Simulation summary

HfO2:Mn (Pca2₁, 9.38% cation-site substitution, 4.69% of O sites vacant for charge balance), 0 GPa, Hf29Mn3O61 quasirandom supercell, single configuration
functional: r2SCAN+rVV10
remark: the polar phase is strongly distorted
effective coordination number of Mn: 5.7
average bond length l_av of Mn: 2.179 Å
effective coordination number of Hf: 6.5
average bond length l_av of Hf: 2.123 Å
effective coordination number of O: 3.4
average bond length l_av of O: 2.128 Å

P21/c HfO2 with 3.12% of the cations replaced by Mn, charge-balanced by O vacancies at 1.56% site concentration, 0 GPa, Hf31MnO63 quasirandom supercell, single configuration
functional: r2SCAN+rVV10
effective coordination number of Mn: 5.7
average bond length l_av of Mn: 2.163 Å
effective coordination number of Hf: 6.7
average bond length l_av of Hf: 2.123 Å
effective coordination number of O: 3.4
average bond length l_av of O: 2.125 Å

P21/c Hf0.5Zr0.5O2 with 3.12% of the cations replaced by Mn, charge-balanced by O vacancies at 1.56% site concentration, 0 GPa, Zr16Hf15MnO63 quasirandom supercell, single configuration
functional: r2SCAN+rVV10
effective coordination number of Mn: 5.7
average bond length l_av of Mn: 2.167 Å
effective coordination number of Hf: 6.7
average bond length l_av of Hf: 2.124 Å
effective coordination number of Zr: 6.6
average bond length l_av of Zr: 2.137 Å

P21/c HfO2 with 6.25% of the cations replaced by Mn, charge-balanced by O vacancies at 3.12% site concentration, 0 GPa, Hf30Mn2O62 quasirandom supercell, single configuration
functional: r2SCAN+rVV10
effective coordination number of Mn: 5.7
average bond length l_av of Mn: 2.155 Å
effective coordination number of Hf: 6.6
average bond length l_av of Hf: 2.119 Å
effective coordination number of O: 3.4
average bond length l_av of O: 2.122 Å